First-principles data

LDA + Kubo-Greenwood on PBEsol geometries predicts that antisite disorder in TiSi (Pnma) (long-range order parameter 0.75, where 1 is ordered and 0 random, begun with parallel moments, atoms at rest, averaged over directions) (remark: not checked against measurements; may be somewhat high, as the method gives the perfect crystal a resistivity too; the host has few or slow carriers, so it may be off severalfold; the lattice partly rebuilt itself on relaxing; a cell changed shape, which a film might not allow; relaxed without spin) has a residual resistivity ρ_↑ of the spin channel parallel to the initial magnetic moments of 370 μΩ·cm and a spin-down residual resistivity (spin antiparallel to the initial moments) of 370 μΩ·cm.